Q: What does GGA-PBEsol give for SrPdRuGe2 [I-4m2] (on the lattice of SrNiRuGe2)?
A: The average DOS within approximately ±0.2 eV of the Fermi level is 0.340 states/eV per atom, the orientationally averaged unscreened plasma frequency is 3.872 eV, the in-plane Drude plasma frequency is 3.451 eV, the c-axis Drude plasma frequency is 4.601 eV, the ⟨ρλ⟩ (orientational average) is 19.57 10⁻¹⁶ Ω m² and the basal-plane resistivity scaling figure of merit (ρ$_{0λ}$) is 23.08 10⁻¹⁶ Ω m².

Task: estimate the r2SCAN meta-GGA result for BaLa2Se3 [P-3m1] (+3.6% shear strain between [11-20] and [0001]).
Answer: calculated band gap E$_{g}$ 0.0 eV

Q: What does HSE06 hybrid DFT give for stannite Cu$_{2}$CdSiTe$_{4}$ [#121] (+1% biaxial strain in the (001) plane)?
A: The calculated band gap E$_{g}$ is 1.2 eV.

Q: What does r2SCAN meta-GGA give for TaNbN (tantalum niobium nitride) [#164]?
A: The volume per atom is 14 Å³/atom.

Task: estimate the PET-MAD-S 1.6 (machine-learned potential) result for BaSrMgB2S6 [Cm].
Answer: ΔE$_{f}$ -1.5 eV per atom

Q: What does r2SCAN meta-GGA give for SrCaCu$_{2}$Ga$_{2}$ intermetallic [#164]?
A: The average DOS within approximately ±0.2 eV of the Fermi level is 0.639 states/eV per atom, the orientationally averaged unscreened plasma frequency is 5.466 eV, the in-plane Drude plasma frequency is 6.140 eV, the c-axis Drude plasma frequency is 3.774 eV, the ⟨ρλ⟩ (orientational average) is 11.39 10⁻¹⁶ Ω m² and the basal-plane resistivity scaling figure of merit (ρ$_{0λ}$) is 9.160 10⁻¹⁶ Ω m².

Task: estimate the HISS result for Pd5AgS [P4/mmm].
Answer: calculated band gap E$_{g}$ 0.0 eV

Q: What does GGA-PBEsol give for Ag$_{2}$TlPBr$_{6}$ [#148]?
A: The volume per atom is 30 Å³/atom.

Task: estimate the r2SCAN meta-GGA result for Cd$_{4}$TaNbN$_{6}$ (cadmium tantalum niobium nitride) [#5].
Answer: hole effective mass (harmonic mean over directions) 0.776 m_e

Q: What does GGA-PBEsol give for Li$_{2}$CdSn intermetallic [#216] (remark: without LO-TO splitting)?
A: The highest Γ-point phonon frequency is 290 cm^-1.

Q: What does PET-MAD-S 1.6 (machine-learned potential) give for Rb$_{2}$KPdCl$_{4}$F$_{2}$ [#12]?
A: The max. Γ phonon freq. (computed cell) is 493.4 cm^-1.

Q: What does MS1 give for BaSrPdAg intermetallic [#38]?
A: The ΔE$_{f}$ is -0.4 eV per atom.

Task: estimate the GAM result for Pt2Mo-type MoNi$_{2}$.
Answer: ΔE$_{f}$ 0.0 eV per atom

Q: What does PET-OMAD-S (machine-learned potential) give for Ga2Al3Sb5 [Imm2]?
A: The elastic Debye temperature θ$_{D}$ is 261.1 K.

Q: What does r²SCAN+SOC give for TiNbNi$_{2}$Zn$_{2}$ intermetallic [#164] (at 5 GPa)?
A: The average DOS within approximately ±0.2 eV of the Fermi level is 0.400 states/eV per atom.

Q: What does GGA-PBEsol give for FeCoSn4 [I422]?
A: The average DOS within approximately ±0.4 eV of the Fermi level is 0.774 states/eV per atom, the degree of spin polarisation around E$_{F}$ is -29.89 % and the largest local magnetic moment (spin contribution) is 1.266 μ_B.